Calculated properties

Calculations on trigonal Ag12Ir11AsS24 [P-3m1] with r2SCANh yield a calculated E_gap with SO coupling of 0.84 eV, a D_calc of 7.47 g/cm3 and an E_hull (compound itself excluded from the hull) of 31 meV/atom.
Calculations on monoclinic K2Gd2Y2O3NI5 [C2/m] with HSEsol yield a calculated E_gap with SO coupling of 2.30 eV, a D_calc of 5.36 g/cm3 and an E_hull (compound itself excluded from the hull) of 96 meV/atom.
Calculations on trigonal CeIn5(BO3)6 [P-3] with DFT-HSE06 yield a calculated E_gap with SO coupling of 2.59 eV.
With DFT-HSE06, we obtain for triclinic Cs12Ag5BiCuV5Te24 [P1] a calculated E_gap with SO coupling of 1.27 eV.
Calculations on tetragonal Mg31Zn8RuO40 [P4/m] with DFT-HSE06 yield a calculated E_gap with SO coupling of 2.84 eV.
Calculations on La16In14SnRuO48 [P-1] with r2SCANh yield a calculated E_gap with SO coupling of 1.90 eV and an E_hull (compound itself excluded from the hull) of 16 meV/atom.
Calculations on tetragonal Cs4TaV2PN8 [I-42d] with DFT-HSE06 yield a calculated E_gap with SO coupling of 2.10 eV.
With DFT-HSE06, we obtain for triclinic Ti16Ge8O47Te [P1] a calculated E_gap with SO coupling of 3.23 eV, a D_calc of 2.60 g/cm3 and an E_hull (compound itself excluded from the hull) of 67 meV/atom.
Calculations on monoclinic K3Sr16Sm5As2S22 [C2/m] with DFT-HSE06 (remark: 4f levels left out) yield a calculated E_gap with SO coupling of 1.89 eV.
With DFT-HSE06, we obtain for triclinic Ga7Ti8IrO28 [P1] a calculated E_gap with SO coupling of 3.07 eV, a D_calc of 4.47 g/cm3 and an E_hull (compound itself excluded from the hull) of 121 meV/atom.
With HSEsol, we obtain for triclinic Na20Ag4Ge7RuSe28 [P1] a calculated E_gap with SO coupling of 1.51 eV, a D_calc of 4.09 g/cm3 and an E_hull (compound itself excluded from the hull) of 42 meV/atom.
With DFT-HSE06, we obtain for Sr4Cu2ScInO6Se2 [P21/m] a calculated E_gap with SO coupling of 2.41 eV.
Calculations on monoclinic LiLaBi4O12 [P2_1/m] with DFT-HSE06 yield a calculated E_gap with SO coupling of 2.68 eV.
Calculations on PbHf3Si4O16 [P-4m2] with DFT-HSE06 yield a calculated E_gap with SO coupling of 3.56 eV.
With r2SCAN's bands with HSE06's correction to the gap (with spin-orbit coupling), we obtain for orthorhombic Na2BaCuGaSi3 [Pmn2_1] (temperature: 300, carriers: electrons, doping: 19) a calculated E_gap with SO coupling of 0.76 eV.
Calculations on hexagonal LiY8Cu3P4O8 [P6_3mc] with DFT-HSE06 yield a calculated E_gap with SO coupling of 1.21 eV.
With HSEsol, we obtain for monoclinic In16Se7S16F [Pm] a calculated E_gap with SO coupling of 2.26 eV, a D_calc of 4.06 g/cm3 and an E_hull (compound itself excluded from the hull) of 69 meV/atom.
Calculations on RhAs11S12Br12 [P1] with HSE06+D3 yield a calculated E_gap with SO coupling of 2.22 eV, a D_calc of 4.45 g/cm3 and an E_hull (compound itself excluded from the hull) of 53 meV/atom.
With r2SCANh, we obtain for monoclinic Pt31GeS32 [Cm] a calculated E_gap with SO coupling of 0.80 eV, a D_calc of 9.93 g/cm3 and an E_hull (compound itself excluded from the hull) of 56 meV/atom.
With r2SCANh, we obtain for triclinic Lu14YAgBi16O48 [P1] a calculated E_gap with SO coupling of 1.80 eV, a D_calc of 9.05 g/cm3 and an E_hull (compound itself excluded from the hull) of 59 meV/atom.
With HSEsol, we obtain for Pb2PtHfSn2O12 [P2/c] a calculated E_gap with SO coupling of 1.79 eV, a D_calc of 9.38 g/cm3 and an E_hull (compound itself excluded from the hull) of 55 meV/atom.
With HSEsol, we obtain for triclinic La12Mo11ReON35 [P1] a calculated E_gap with SO coupling of 1.15 eV, a D_calc of 5.98 g/cm3 and an E_hull (compound itself excluded from the hull) of 90 meV/atom.
Calculations on triclinic AgBi8Sc7(BO3)16 [P-1] with r2SCANh yield a calculated E_gap with SO coupling of 1.51 eV and a D_calc of 5.53 g/cm3.
Calculations on monoclinic FeGa7(BAs4O16)(AsO4)5 [C2] with DFT-r2SCAN yield a calculated E_gap with SO coupling of 2.82 eV.
With DFT-HSE06, we obtain for monoclinic LaPr3Ga4O12 [Pm] (remark: 4f levels left out) a calculated E_gap with SO coupling of 5.45 eV.
With r2SCANh, we obtain for In14Ga13As2P27 [R3] a calculated E_gap with SO coupling of 1.20 eV, a D_calc of 4.50 g/cm3 and an E_hull (compound itself excluded from the hull) of 69 meV/atom.
With DFT-HSE06, we obtain for pyrochlore lutetium pyrogermanate a calculated E_gap with SO coupling of 5.29 eV and an E_hull (compound itself excluded from the hull) of 6 meV/atom.
With DFT-HSE06, we obtain for hexagonal Mg47Zn6RuN36 [P-6] a calculated E_gap with SO coupling of 1.45 eV.
Calculations on triclinic Cs24Sn7Sb2Te23 [P1] with HSEsol yield a calculated E_gap with SO coupling of 0.50 eV, a D_calc of 4.66 g/cm3 and an E_hull (compound itself excluded from the hull) of 27 meV/atom.
With DFT-HSE06, we obtain for triclinic In8Ga23IrO48 [P1] a calculated E_gap with SO coupling of 1.58 eV.
With DFT-HSE06, we obtain for rhombohedral NaCdIn3(P2S6)3 [R3] a calculated E_gap with SO coupling of 2.53 eV.
With DFT-HSE06, we obtain for triclinic Li7Sr8Mg3Ga8Al14N31 [P1] a calculated E_gap with SO coupling of 3.48 eV.